Calculated properties

## monoclinic GaLiCs₂H₄F₂ [C2/m, monoclinic]
DFT-PBEsol results
m_e*: 0.59 mₑ

## monoclinic Ga₂YBN₄ [Pm, monoclinic]
mBJ results
m_e*: 0.31 mₑ

## LaFeAl2O6 [R32]
DFT-PBE results
remark: not the ground state
m_e*: 1.78 mₑ

## tetragonal Ag₃PS₄ [I-42m, tetragonal]
DFT (r2SCAN) results
m_e*: 0.23 mₑ

## tetragonal NbBiPb₂O₆ [I4/m, tetragonal]
mBJ results
m_e*: 0.52 mₑ

## CaSrZr2O6 [Amm2]
DFT-PBE results
m_e*: 0.95 mₑ

## rhombohedral AlScLa₂O₆ [R-3, rhombohedral], under biaxial strain of +1.6% in the (0001) plane
DFT (LDA) results
remark: doubtful
m_e*: 2.16 mₑ

## ZrSSe, sheet
DFT-PBEsol results
m_e*: 0.40 mₑ

## M'-YTaO4 [P2/c], -3% biaxial strain in the (100) plane
DFT (LDA) results
m_e*: 1.52 mₑ

## tetragonal InLiO₂ [I4₁/amd, tetragonal], under biaxial strain of -2.4% in the (001) plane
DFT-PBEsol results
m_e*: 0.27 mₑ

## orthorhombic TiGeO₄ [Pmn2₁, orthorhombic]
MS2 results
m_e*: 0.56 mₑ

## orthorhombic GaB₃N₃P [Pmm2, orthorhombic]
rev-vdW-DF2 results
remark: doubtful
m_e*: 0.63 mₑ

## hexagonal ReSrH₉ [P6₃/mmc, hexagonal]
DFT-PBEsol results
m_e*: 1.46 mₑ

## cubic perovskite PbSnO3 [Pm-3m], at 9 GPa
DFT (LDA) results
m_e*: 0.23 mₑ

## orthorhombic SrCsBr₃ [Pnma, orthorhombic], [010] axis strained uniaxially by -1.5%
DFT-PBEsol results
m_e*: 0.34 mₑ

## Ga2Al3P2As3 [R3m]
DFT (LDA) results
m_e*: 0.12 mₑ

## rhombohedral CdK₄As₂ [R-3m, rhombohedral]
DFT-PBE results
m_e*: 0.24 mₑ

## ZrBr4 [P2/c], -1.5% biaxial strain in the (001) plane
rev-vdW-DF2 results
remark: doubtful: the k-points may have missed a band edge, or a crossing of bands
m_e*: 2.87 mₑ

## monoclinic Ta₂ScYO₈ [P2, monoclinic]
GLLB-SC results
remark: doubtful
m_e*: 2.06 mₑ

## orthorhombic ZnHgCdTe₃ [Imm2, orthorhombic], under biaxial strain of -1.5% in the (001) plane
DFT-PBEsol results
remark: doubtful: the gap is so narrow that the bands may be inverted
m_e*: 0.03 mₑ

## BiSc₂SbSe₄Te₂, isolated sheet, in-plane ε_xx = ε_yy = +2%
WC results
m_e*: 0.17 mₑ

## monoclinic SnGeSi₁₀ [Cm, monoclinic], under biaxial strain of -1.2% in the (010) plane
DFT-PBE results
m_e*: 0.30 mₑ

## monoclinic ordered Hf₀.₅Zr₀.₅O₂ [P2₁, monoclinic], under biaxial strain of -0.8% in the (100) plane
DFT-PBE results
m_e*: 1.60 mₑ

## GeSiO4 [I41md]
DFT-PBEsol results
m_e*: 0.34 mₑ

## sodalite-type Al₆Ca₄O₁₂S [I-43m, cubic]
DFT-PBE results
m_e*: 0.44 mₑ

## orthorhombic NiMgF₄ [Cmmm, orthorhombic]
DFT-PBE results
m_e*: 2.21 mₑ

## B1 ZnO
GLLB-SC results
m_e*: 0.22 mₑ
observed: ZnO (phase not stated): electron mass = 0.24 m_e (single crystal, bare mass, above LO phonon frequency, Faraday effect)

## tetragonal ordered Hg₀.₂Cd₀.₈Te [I-4, tetragonal], same cell size and shape as HgZn₄Te₅
vdW-DF-cx results
m_e*: 0.06 mₑ

## NaCl-type CsF, at a pressure of 2 GPa
DFT-PBEsol results
m_e*: 0.57 mₑ

## orthorhombic Al₃As₂Sb [Imm2, orthorhombic], shear strain of +3.38% between the [100] and [001] directions
DFT-PBE results
remark: doubtful
m_e*: 0.34 mₑ

## trigonal InScYN₃ [P-3m1, trigonal], under biaxial strain of +3% in the (0001) plane
DFT-PBE results
m_e*: 0.33 mₑ

## monoclinic YGaIn₂N₄ [Pm, monoclinic], at a pressure of 3 GPa
GLLB-SC results
m_e*: 0.16 mₑ